Calculated properties

DFT-PBE gives GaInAsSb in P3m1 (biaxially strained by -0.75% in the (0001) plane) a total energy per atom referenced to zero strain of 1.063 meV per atom and an average of the two in-plane principal stresses (tension taken as positive) of -0.769 GPa.

hybrid DFT (HSE06) predicts that Cs2TiF6 (cesium hexafluorotitanate) in P-3m1 has a theoretical electronic band gap of 7.1 eV.

DFT-PBEsol predicts that SnGe2O6 in C2 has a m_e* of 0.38 m0.

DFT-PBE predicts that TaSb2BiO10 in Amm2 (remark: doubtful: it includes the strain energy of another functional's geometry) has a ΔH_f of -1.2 eV per atom.

SevenNet-l3i5 (machine-learned potential) gives ordered HgSe0.4Te0.6 in R3m a volume per atom of 35 Å3/atom.

PET-OMat-S (machine-learned potential) predicts that lutetium osmium silicide (LuOs2Si2) in I4/mmm (biaxially strained by -1.5% in the (100) plane) has a volume per atom of 16 Å3/atom.

DFT-PBEsol gives ordered Ge2.5Si1.5C in R3m (biaxially strained by -1.5% in the (0001) plane) a volume per atom of 17 Å3/atom.

DFT (r2SCAN) predicts that PbVO3 in P4mm (+1.6% biaxial strain in the (110) plane, other dimensions held) has a largest local spin magnetic moment μ_spin of 1.015 Bohr magnetons, a total energy per atom referenced to zero strain of 3.202 meV per atom and an average of the two in-plane principal stresses (tension taken as positive) of 2.710 GPa.

PBE+D3(BJ) predicts that H4ScNF4 in I4/mcm (external pressure of 6 GPa) (remark: doubtful) has a harmonic average of the effective mass of holes over crystal directions of 1.433 m0.

r²SCAN+D3(BJ) predicts that NbReS2Te2 in Pmn2_1 (biaxially strained by +1.2% in the (001) plane) has a theoretical electronic band gap of 0.0 eV.

HSE06@PBE gives a sheet of Sb2SeTe2 (-0.5% uniaxial strain along a shortest lattice vector) a theoretical direct band gap of 1.182 eV.

PET-OMat-S (machine-learned potential) predicts that TiCo in Pm-3m (-4.5% biaxial strain in the (001) plane, other dimensions held) (remark: not the ground state) has a lowest zone-center optical phonon frequency (negative if imaginary) of 259.4 1/cm.

DFT-PBEsol gives magnesium cadmium zinc sulfide (MgCd2ZnS4) in P3m1 (under uniaxial strain of -3.6% in the [11-20] direction) a theoretical direct band gap of 1.402 eV.

DFT-PBEsol gives trirutile lithium hexafluorotitanate (biaxially strained by -4.5% in the (001) plane) a lowest zone-center optical phonon frequency (negative if imaginary) of 37.57 1/cm.

DFT-PBE predicts that Na2HCl in P4/mbm has a theoretical direct band gap of 3.345 eV.

DFT-PBE gives magnesium cadmium sulfide (MgCd2S3) in P3m1 a lowest zone-center optical phonon frequency (negative if imaginary) of 39.70 1/cm, an orientationally averaged electronic relative permittivity ε_r,∞ of 5.370 and a directionally averaged long-wavelength refractive index of 2.317.